Computed values

Task: estimate the r2SCAN+rVV10 result for 3-ML H-MoTe2 with AbA/CaC/AbA interlayer registry (stacking written from the bottom layer up, anion sites capitalized) (remark: not checked against measurements).
Answer: binding energy per interface between layers 21.38 meV Å⁻², electrostatic potential step Δφ across the slab (vacuum above minus below) 0.0 mV and P_2D (out of plane, positive upward) 0.000 pC/m